Calculated properties

WSe₂ doped to 10^20.6 cm⁻³ with niobium, grown at 1100 °C in 10^−3.5 bar of hydrogen with the anion chemical potential a fraction 0.3 of the way from the anion-poor to the anion-rich limit, and subsequently annealed at 425 °C by our DFT code (r2SCAN) -> log₁₀(p/cm⁻³) 20.60, acceptor ionization energy 0.0823 eV, common logarithm of the solubility per cubic centimeter 21.08, supersaturation (μ − μ_sat) -0.328 eV
Cd-doped CuInS₂ (10^18.6 cm⁻³) grown at 550 °C with an anion share of 1 and a Cu share of 1 by VASP (PBEsol) -> log₁₀(p/cm⁻³) 20.28, log10 of the compensating charge concentration in cm⁻³ 16.5, supersaturation (μ − μ_sat) -0.232 eV